First-principles data

| crystal | space group | case | functional | principal ¹³C hyperfine value (smallest in size) [MHz] | principal ¹³C hyperfine value (middle in size) [MHz] | principal ¹³C hyperfine value (largest in size) [MHz] | core-polarization part of the isotropic ¹³C hyperfine coupling [MHz] |
|---|---|---|---|---|---|---|---|
| 3C-SiC | F-43m | Co on Si's site, 3C polytype, charge -1, spin 2, about D2d symmetry, nucleus: C with 4 Si at 1.88 to 1.89 Å, 3.61 Å from the atom with the most spin, mean of 8 alike | DFT-HSE06 | 0.23 | -0.57 | -0.70 | -0.08 |